Calculated properties

| Compound | Space group | Method | Result |
|---|---|---|---|
| hexagonal Sr7H12Br2 | P-6, No. 174 | r2SCAN, for one domain at 0 K | magnitude of the longitudinal piezoelectric coefficient d33 along c 0.0 pC/N |
| hexagonal CuAc3GeO7 | P63, No. 173 | r2SCAN, for one domain at 0 K | magnitude of the longitudinal piezoelectric coefficient d33 along c 1.5 pC/N |
| trigonal CuLuS2 | P3m1, No. 156 | r2SCAN, for one domain at 0 K | magnitude of the longitudinal piezoelectric coefficient d33 along c 0.4 pC/N |
| trigonal ScCuS2 | P3m1, No. 156 | r2SCAN, for one domain at 0 K | magnitude of the longitudinal piezoelectric coefficient d33 along c 0.1 pC/N |
| polar orthorhombic zirconium(IV) oxide | - | r2SCAN, for one domain at 0 K | magnitude of the longitudinal piezoelectric coefficient d33 along c 1.9 pC/N |
| orthorhombic GaCa3N3 | Imm2, No. 44 | r2SCAN, for one domain at 0 K | magnitude of the longitudinal piezoelectric coefficient d33 along c 1.8 pC/N |
| tetragonal Zr3GeO8 | I-42m, No. 121 | PBEsol, for one domain at 0 K | magnitude of the longitudinal piezoelectric coefficient d33 along c 0.0 pC/N |
| cubic Na3SeF | Pm-3m, No. 221 | a symmetry test for piezoelectricity | magnitude of the longitudinal piezoelectric coefficient d33 along c 0.0 pC/N; maximum thickness-mode coupling k_t² for longitudinal bulk acoustic waves 0.0 %; largest d33 over all crystal orientations 0.0 pC/N; highest longitudinal piezoelectric stress constant 0.00 C m⁻²; maximum longitudinal piezoelectric voltage coefficient 0 mV m/N; hydrostatic piezoelectric coefficient dh 0.0 pC/N |
| Cs3Ta3O6(BO3)2 | P31m | r2SCAN, for one domain at 0 K | magnitude of the longitudinal piezoelectric coefficient d33 along c 72.5 pC/N |
| KMgBO3 | P213 | r2SCAN, for one domain at 0 K | magnitude of the longitudinal piezoelectric coefficient d33 along c 0.0 pC/N |
| tetragonal aluminum orthotantalate | I41md, No. 109 | r2SCAN, for one domain at 0 K | magnitude of the longitudinal piezoelectric coefficient d33 along c 2.5 pC/N |
| CaMgAsH | P3m1 | r2SCAN, for one domain at 0 K | magnitude of the longitudinal piezoelectric coefficient d33 along c 216.5 pC/N |
| orthorhombic Li4CsBrCl4 | Amm2, No. 38 | r2SCAN, for one domain at 0 K | magnitude of the longitudinal piezoelectric coefficient d33 along c 21.4 pC/N |
| rhombohedral CsGeCl3 | R3m | r2SCAN, for one domain at 0 K | magnitude of the longitudinal piezoelectric coefficient d33 along c 14.6 pC/N |
| rhombohedral ScZn2SbO6 | R3, No. 146 | r2SCAN, for one domain at 0 K | magnitude of the longitudinal piezoelectric coefficient d33 along c 1.4 pC/N |
| orthorhombic AgLiCl2 | Pmn21, No. 31 | r2SCAN, for one domain at 0 K | magnitude of the longitudinal piezoelectric coefficient d33 along c 64.7 pC/N |
| orthorhombic trisodium orthovanadate | Pmn21, No. 31 | r2SCAN, for one domain at 0 K | magnitude of the longitudinal piezoelectric coefficient d33 along c 22.0 pC/N |